Calculated properties

formula  space group  method  result
monoclinic Rb6ZnCoO5  Cm  r2SCAN+U  principal EFG component V_zz at the Zn site 20.4 ×10²¹ V/m²; EFG asymmetry (Zn) 0.13; absolute value of the nuclear quadrupole coupling constant of zinc 60.3 MHz; max. NQR freq. (Zn) 18.0 MHz; principal EFG component V_zz at the Co site 4.99 ×10²¹ V/m²; EFG asymmetry (Co) 0.66
tetragonal Mg6RhAg  I4/mmm  r²SCAN  C11 111 GPa; C12 23.8 GPa; C13 46.1 GPa; C33 62.6 GPa; C44 56.8 GPa; C66 24.1 GPa
ScMgRh2  P4/mmm  r²SCAN  Re ε_r at 633 nm wavelength -0.62; dielectric loss factor ε″ at 633 nm wavelength 18
C30H26I2N6Pd  P-1  r2SCAN+rVV10  mean atoms-in-molecules (AIM) basin volume for N 10.8 Å3; mean atoms-in-molecules (AIM) basin volume for H 6.6 Å3; mean atoms-in-molecules (AIM) basin volume for Pd 19.8 Å3; mean atoms-in-molecules (AIM) basin volume for C 10.8 Å3; mean atoms-in-molecules (AIM) basin volume for I 49.2 Å3